Simulation summary

DFT (r2SCAN) predicts that CsCl-type PdMg (under uniaxial strain of +1% in the [001] direction) has a lowest q = 0 optical phonon frequency ν$_{opt}$ (minus sign if imaginary) of 244.7 cm^-1.

DFT (PBE) gives α-sodium disulfide (+2% equibiaxial strain in (0001), other strain components zero) a calculated minimum direct energy gap of 1.756 eV.

DFT (r2SCAN) gives monoclinic GaIn$_3$P$_2$As$_2$ [#8] (under uniaxial strain of +0.5% in the [010] direction) a length of lattice vector a of 13.80 Å, a unit-cell edge length b of 4.186 Å, a c-axis length of 7.219 Å, a theoretical density of 5.063 g/cc, an avg. NN distance r$_{NN}$ of 2.487 Å and a minimum distance from In to its nearest neighbors of 2.550 Å.

DFT (PBEsol) gives Ta4N5 [I4/m] (-2% biaxial strain in the (110) plane) a c-axis length of 4.177 Å, a theoretical density of 13.63 g/cc, an avg. NN distance r$_{NN}$ of 2.075 Å, a minimum distance from N to its nearest neighbors of 2.057 Å, a distance from nitrogen to the furthest atom in its first coordination sphere of 2.219 Å and a strain along the (110) plane normal of 1.365 %. As measured, unstrained Ta4N5 (tetragonal, I4/m) has a = 6.84, c = 4.241 Å.

EAM (force field) predicts that cubic Au (gold) [#225] has a bulk modulus B$_0$ of 167 GPa. In experiments on it, the bulk modulus is 173.2 GPa (298 K, isothermal).

PET-OMat-S (machine-learned potential) predicts that tetragonal Ni$_8$CoFe$_2$Mn [#123] has a volume per atom of 11 Å³/atom.

PBEsol+D3(BJ) predicts that trigonal AlGa$_2$In$_3$Sb$_6$ [#156] (ordering with P3m1 symmetry, 25% of pairs unlike) (remark: doubtful: it includes the strain energy of another functional's geometry) has a configurational energy relative to the ordered P3m1 structure containing 0% unlike pairs of 1.223 meV per atom.

PBE+D3(BJ) gives rhombohedral GaAuSTe [#160] an electronic density of states near the Fermi level (within about 0.2 eV) of 0.125 states/eV per atom.

DFT (PBE) gives Ca2MgCo9 [R3m] an enthalpy of formation of 0.1 eV/atom.

DFT (PBEsol) predicts that trigonal Al$_3$P$_2$As [#156] has a lowest q = 0 optical phonon frequency ν$_{opt}$ (minus sign if imaginary) of 74.32 cm^-1.

GFN1-xTB (tight binding) predicts that a two-dimensional crystal of ZrS$_2$ (zirconium disulfide) (under an in-plane biaxial strain of -0.75%) has a strain energy of 0.955 meV per atom and a mean in-plane 2D stress (positive = tensile) of -0.501 N/m.

rev-vdW-DF2 predicts that hexagonal ordered W$_{0.5}$Mo$_{0.5}$Te$_2$ [#187] (under uniaxial strain of +1.6% in the [1$\bar{1}$00] direction) has a calculated minimum direct energy gap of 0.882 eV.